First-principles data

F at the Rh(111)/N-terminated wurtzite AlN(0001̄) coincidence interface, interfacial solute density of one atom per 0.75 nm², 4:3 surface cells in coincidence at 30°, AlN side strained by -0.1% and -0.1% by PBEsol (remark: the same calculation in r2SCAN missed its lab check; an idealized interface, with no sites tried inside the AlN; a lower, rearranged form isn't counted; a lower, rearranged form on a fracture surface isn't counted) → effect of solute on work of separation, per solute atom, Rice-Wang (positive = cohesion-enhancing, negative = embrittling), Rh-side fracture surface carrying the solute -2.20 eV
Cl_Si substitutional defect at the coincidence-site interface of tetragonal-phase MoSi₂(110) and Ta-terminated WC-structured TaN(0001), interfacial solute density of one atom per 0.71 nm², 4:9 surface cells in coincidence at 0.1°, TaN side strained by 2.8% and 2.5% by RPBE (remark: the same calculation in r2SCAN missed its lab check; an idealized interface, with no sites tried inside the TaN; the conductor would break within itself first) → Rice-Wang ΔW_sep per solute, solute retained on the cleaved TaN surface (< 0 embrittling) -4.93 eV
ruthenium at the coincidence interface joining the (111) face of copper to the tantalum-terminated (0001) face of trigonal Ta₂N, interfacial solute density of one atom per 0.72 nm², 13:9 surface cells in coincidence at 13.9°, Ta₂N side strained by -1.2% and -1.2% by PBEsol (remark: the same calculation in r2SCAN missed its lab check; an idealized interface, with no sites tried inside the Ta2N; the conductor would break within itself first) → Rice-Wang ΔW_sep per solute, solute retained on the cleaved Ta₂N surface (< 0 embrittling) -0.07 eV
S-for-Ru substitution at the Σ9 (221)[11̄0] STGB of CsCl-type RuAl, Γ = 1/0.80 atoms/nm² by PBEsol (remark: not checked against measurements) → Rice-Wang embrittlement energy per solute atom, signed negative for embrittlers and positive for cohesion enhancers, solute at its lowest-energy site on either fracture surface -2.94 eV
H at the Σ9 (114)[1-10] symmetric tilt grain boundary in fcc Rh, one solute atom per 1.23 nm² by r2SCAN (remark: only its sign was checked against measurements; the host has moments that may be an artifact; the fracture surfaces are metastable) → Δ(2γ_int) per solute atom in the Rice-Wang model, solute in the as-cleaved position (negative = embrittling) -0.70 eV, W_sep(segregated) − W_sep(clean), as-cleaved solute position -0.09 J/m^2
interstitial oxygen impurity at the Σ5 (310)[001] symmetric tilt grain boundary of CsCl-type IrAl, Γ = 1/0.85 atoms/nm² by PBEsol (remark: not checked against measurements) → Δ(2γ_int) per solute atom in the Rice-Wang model, solute in the as-cleaved position (negative = embrittling) -0.19 eV
Ge segregated at the Σ7 (213̄0)[0001] symmetric tilt grain boundary in hcp Ru, Γ = 1/0.61 atoms/nm² by RPBE (remark: only its sign in r2SCAN was checked against measurements; the host has moments that may be an artifact) → Rice-Wang embrittlement energy per solute atom, signed negative for embrittlers and positive for cohesion enhancers, solute at its lowest-energy site on either fracture surface -1.16 eV
interstitial O at the Si-terminated CoSi₂(111)/Ta-terminated WC-type TaN(0001) coincidence interface, interfacial solute density of one atom per 0.86 nm², 7:12 surface cells in coincidence at 10.9°, TaN side strained by -2.2% and -2.2% by r2SCAN (remark: this method missed its lab check; an idealized interface, with no sites tried inside the TaN; the conductor would break within itself first) → Rice-Wang ΔW_sep per solute, solute retained on the cleaved TaN surface (< 0 embrittling) -3.04 eV, ΔW_sep (solute on the TaN fracture surface) -0.57 J/m^2
interstitial O at the Σ5 (310)[001] symmetric tilt grain boundary in θ-CuAl2, Γ = 1/0.91 atoms/nm² by PBEsol (remark: not checked against measurements) → Rice-Wang embrittlement energy per solute atom, signed negative for embrittlers and positive for cohesion enhancers, solute at its lowest-energy site on either fracture surface -0.24 eV
interstitial N at the Σ11 (113)[1-10] symmetric tilt grain boundary in L12 Al3Sc, Γ = 1/1.11 atoms/nm² by RPBE (remark: not checked against measurements) → Δ(2γ_int) per solute atom in the Rice-Wang model, solute in the as-cleaved position (negative = embrittling) -0.10 eV
W at the Σ7 (321)[-111] symmetric tilt grain boundary in bcc Mo, one solute atom per 0.93 nm² by RPBE (remark: only its sign in r2SCAN was checked against measurements) → Rice-Wang embrittlement energy per solute atom, signed negative for embrittlers and positive for cohesion enhancers, solute at its lowest-energy site on either fracture surface -0.02 eV
B in an interstitial site at the Al₃Sc(111)–Ti(0001) coincidence boundary, 1 solute per 0.87 nm², 1:4 surface unit cell match, twist angle 0°, Ti strain -1.6% and -1.6% by RPBE (remark: the same calculation in r2SCAN missed its lab check; an idealized interface, with no sites tried inside the Ti; a lower, rearranged form isn't counted; the conductor would break within itself first) → Rice-Wang ΔW_sep per solute, solute retained on the cleaved Al₃Sc surface (< 0 embrittling) 0.36 eV
Al substituting for Si at the (011) twin boundary in MnP-type NiSi, one solute atom per 0.66 nm² by PBEsol (remark: not checked against measurements) → Rice-Wang embrittlement energy per solute atom, signed negative for embrittlers and positive for cohesion enhancers, solute at its lowest-energy site on either fracture surface -0.06 eV
Al at the coincidence-lattice interface between Ir(111) and Si-terminated 3C-SiC(111), interfacial solute density of one atom per 0.77 nm², 4:3 surface cells in coincidence at 30°, SiC side strained by 1.9% and 1.9% by r2SCAN (remark: this method missed its lab check; an idealized interface, with no sites tried inside the SiC; the conductor would break within itself first; includes a transfer of charge that parted faces wouldn't have) → Rice-Wang ΔW_sep per solute, solute retained on the cleaved SiC surface (< 0 embrittling) 0.71 eV, ΔW_sep (solute on the SiC fracture surface) 0.15 J/m^2
C in place of Si at the Σ3 (112)[11̄0] symmetric tilt boundary of CaF2-structure CoSi₂, Γ = 1/1.04 atoms/nm² by r2SCAN (remark: not checked against measurements; may not be fully relaxed; the fracture surfaces are metastable) → Δ(2γ_int) per solute atom in the Rice-Wang model, solute in the as-cleaved position (negative = embrittling) -0.56 eV, W_sep(segregated) − W_sep(clean), as-cleaved solute position -0.09 J/m^2, E_seg^FS (substitutional in bulk CoSi₂ → as-cleaved surface site, negative = bound) -1.44 eV
interstitial B at the Σ7 (321)[-111] symmetric tilt grain boundary in CsCl-type NiAl, Γ = 1/0.92 atoms/nm² by r2SCAN (remark: not checked against measurements) → Rice-Wang embrittlement energy per solute atom, signed negative for embrittlers and positive for cohesion enhancers, solute at its lowest-energy site on either fracture surface 0.42 eV, change in ideal work of separation per area, solute in its most stable free-surface site on either side 0.07 J/m^2, fracture-surface segregation energy, lowest over the sites of both surfaces, relative to interstitial solute in bulk NiAl (negative = attractive) -2.38 eV
interstitial N at the coincidence interface of Al-terminated θ-CuAl2(001) with TiN(001), interfacial solute density of one atom per 0.72 nm², 1:4 surface cells in coincidence at 0°, TiN side strained by 0.3% and 0.3% by PBEsol (remark: the same calculation in r2SCAN missed its lab check; an idealized interface, with no sites tried inside the TiN) → Rice-Wang ΔW_sep per solute, solute retained on the cleaved CuAl₂ surface (< 0 embrittling) -0.02 eV
interstitial B at the metastable form of the coincidence interface of IrAl(110) with O-terminated α-quartz SiO2(0001), interfacial solute density of one atom per 1.27 nm², 10:6 surface cells in coincidence at 0°, SiO₂ side strained by 1.4% and -0.6% by r2SCAN (remark: this method missed its lab check; an idealized interface, with no sites tried inside the SiO2; the partner has distorted; the clean interface may be only metastable; the host has moments that may be an artifact; the conductor would break within itself first; the fracture surfaces are metastable; the bare oxygen-rich face may have a lower form) → Rice-Wang ΔW_sep per solute, solute retained on the cleaved IrAl surface (< 0 embrittling) 0.22 eV, ΔW_sep (solute on the IrAl fracture surface) 0.03 J/m^2
Al substituting for Co at the coincidence interface of Si-terminated CoSi2(111) with Ti(0001), one solute atom per 0.86 nm², matched at 7:12 surface cells, rotated by 10.9°, Ti strained by -2.2% and -2.2% by PBEsol (remark: the same calculation in r2SCAN missed its lab check; an idealized interface, with no sites tried inside the Ti; the partner has distorted; the fracture surfaces are metastable; the interface was relaxed in a higher electronic state; the conductor would break within itself first) → effect of solute on work of separation, per solute atom, Rice-Wang (positive = cohesion-enhancing, negative = embrittling), Ti-side fracture surface carrying the solute -1.47 eV
S substituting for Ni at the coincidence interface of Pnma NiSi(010) with Ta-terminated WC-type TaN(0001), interfacial solute density of one atom per 1.42 nm², 5:19 surface cells in coincidence at 7.4°, TaN side strained by 3.5% and -3% by r2SCAN (remark: this method missed its lab check; an idealized interface, with no sites tried inside the TaN; the host has moments that may be an artifact; the conductor would break within itself first) → Rice-Wang ΔW_sep per solute, solute retained on the cleaved TaN surface (< 0 embrittling) -3.80 eV, ΔW_sep (solute on the TaN fracture surface) -0.43 J/m^2
interfacial Mn in the Cu(111)/two-layer graphene coincidence supercell, 1 solute per 0.66 nm², 12:13 surface-cell coincidence, twist 16.1°, graphene strain -1.5% and -1.5% by RPBE+D4 (remark: the same calculation in r2SCAN missed its lab check; an idealized interface, with no sites tried inside the graphene) → effect of solute on work of separation, per solute atom, Rice-Wang (positive = cohesion-enhancing, negative = embrittling), Cu-side fracture surface carrying the solute -0.07 eV
hydrogen at the coincidence-lattice interface of rhodium (111) with the titanium-terminated (111) face of TiN, interfacial solute density of one atom per 1.00 nm², 16:13 surface cells in coincidence at 13.9°, TiN side strained by -0.4% and -0.4% by RPBE (remark: the same calculation in r2SCAN missed its lab check; an idealized interface, with no sites tried inside the TiN; the conductor would break within itself first) → Rice-Wang ΔW_sep per solute, solute retained on the cleaved TiN surface (< 0 embrittling) -1.24 eV
Ti at the Mo(110)/TiN(111) coincidence interface with N-terminated TiN, interfacial solute density of one atom per 0.98 nm², 14:13 surface cells in coincidence at 0.8°, TiN side strained by 0.2% and -2.7% by RPBE (remark: the same calculation in r2SCAN missed its lab check; an idealized interface, with no sites tried inside the TiN; the fracture surfaces are metastable) → effect of solute on work of separation, per solute atom, Rice-Wang (positive = cohesion-enhancing, negative = embrittling), Mo-side fracture surface carrying the solute 0.98 eV
interstitial oxygen at the coincidence boundary between CoAl(110) and the Si-terminated (111) surface of 3C-SiC, interfacial solute density of one atom per 0.90 nm², 8:11 surface cells in coincidence at 12.4°, SiC side strained by 3.1% and -3.3% by RPBE (remark: the same calculation in r2SCAN missed its lab check; an idealized interface, with no sites tried inside the SiC; the host has moments that may be an artifact; the interface was relaxed in a higher electronic state; includes a transfer of charge that parted faces wouldn't have) → Rice-Wang ΔW_sep per solute, solute retained on the cleaved SiC surface (< 0 embrittling) -0.78 eV